Within r2SCAN+rVV10, Ag₃₉Te₄ (P4̄2m, tetragonal) is found to have an E_f of 0.02 eV atom⁻¹.
Within r2SCAN meta-GGA, Zr15WO9N16 (R3) is found to have an energy above the lowest-energy combination of other phases of 40 meV per atom.
Within r2SCAN meta-GGA, Ti₆ReOs₄Bi (P4/mmm, tetragonal) is found to have a crystallographic density Dx of 12.37 g/cc, an energy above the lowest-energy combination of other phases of 106 meV per atom, a crystal binding energy relative to isolated atoms of 6.42 eV atom⁻¹ and an electronic density of states at the Fermi level N(EF) of 0.35 per eV per atom.
Within r2SCAN+U, Na₃CuF₆ (Ia3̄, cubic) is found to have a crystallographic density Dx of 3.19 g/cc and an energy above the lowest-energy combination of other phases of 33 meV per atom.
Within r2SCAN meta-GGA, Ba4Nb12O19 (I4/mmm) is found to have a Wulff-averaged surface energy of 0.96 J/m^2, a fractional area of the dominant set of symmetry-equivalent faces on the Wulff polyhedron of 53 %, a flatness of the Wulff construction of 2.21, an elongation of the Wulff polyhedron of 1 and a formation energy E_f of 5 nm NPs of -2.547 eV atom⁻¹.
Within HSE06 hybrid DFT, Tl₂W₂O₇ (P2₁/c, monoclinic) is found to have a calculated VBM–CBM gap of 2.99 eV.
Within r2SCAN meta-GGA, the (100) surface of BaCeGd₁₁Cu₃O₂₄ (P1, triclinic) (remark: may be polar) is found to have a surface energy γ of 0.98 J/m^2.
Within the study of doping limits (r2SCAN, against HSE06's band edges), KZnP (P6₃/mmc, hexagonal) is found to have a p-type doping limit relative to the valence band maximum of -0.75 eV, an E_CBM − E_pin for n-type doping of -0.38 eV and a max(n-type doping limit below CBM, p-type doping limit above VBM) of -0.38 eV.
MgGaON (Pca2₁, orthorhombic) was studied in r2SCAN meta-GGA, where its incompressibility equals 154 GPa.
Hf21HgGe2C14Sb12 (R-3) was studied in r2SCAN meta-GGA, where its magnetization M equals 0.00 Bohr magnetons per atom.
Within r2SCAN meta-GGA, Os3IrAl5Si (P4mm) is found to have an average volume per atom of 13.5 Å³ per atom.
Within r2SCAN+U, Nd₈Ni₄O₁₇ (I4₁/amd, tetragonal) is found to have a crystallographic density Dx of 7.59 g/cc, an energy above the lowest-energy combination of other phases of 45 meV per atom and an electronic density of states at the Fermi level N(EF) of 0.10 per eV per atom.